Computed values

| formula | space group | system | theory | remark | enthalpy of formation [eV per atom] |
|---|---|---|---|---|---|
| NbPt3 | I4/mmm | - | SCAN+rVV10 | doubtful: it includes the strain energy of another functional's geometry | -0.8 |
| ScRh2NiB | P4/mmm | - | r²SCAN | - | -0.8 |
| HfSnPb | #12 | superlattice, 2/2 stacking | rMS-RPBEl | doubtful: it includes the strain energy of another functional's geometry | -0.1 |
| Pd3Sn | #59 | - | mBEEF | doubtful: it includes the strain energy of another functional's geometry | -0.5 |